DFT results

crystal	space group	system	method	mean distance to the nearest neighbour [Å]	shortest distance from Ge to its first shell of neighbours [Å]	longest distance from Ge to its first shell of neighbours [Å]
TiTaGe2Si2	F222, No. 22	[010], [001] shear strain component = +1.5%	DFT (r2SCAN)	2.568	2.547	2.878